r2SCAN+U gives the (001) face of SrMnO(BO3) (Pnma, No. 62) (terminated by B over 2 O, from the bulk band edges) an E_vac − E_VBM of 5.28 eV. r2SCAN+rVV10 predicts that the (103) face of InAsS3 (Pnma, No. 62) (terminated by S over As, S, 2 S, InS2 and As, from the bulk band edges) has an E_vac − E_VBM of 6.00 eV. HSE06 predicts that the (001) surface of Mn3O4 (I41/amd) (ending in half a plane of Mn over Mn2O4, from the bulk band edges) has an E_vac − E_VBM of 6.07 eV. r2SCAN gives the (201) face of Sr6Sc2Al4O15 (C2, No. 5) (terminated by O (out of SrAlO) over SrAl (out of SrAlO) and O, from the bulk band edges) an E_vac − E_VBM of 7.19 eV.